BSe (space group P6₃/mmc, No. 194) by HSE06+D3 => formation enthalpy -0.23 eV/atom
Cs₂CoUO₆ (space group Immm, No. 71) by r2SCAN+U => formation enthalpy -2.30 eV/atom
zinc-blende ZnSe (space group F-43m) by HSE06 with spin-orbit coupling where it matters, over all directions => CBM effective mass 0.14 m_0; vs experimental value: electron mass 0.1451 m_e (polaron mass, cyclotron resonance)
(SF₃)(BF₄) (space group I4̄2m, No. 121), (411)-oriented surface by r2SCAN+rVV10 => γ_surf 0.07 J/m^2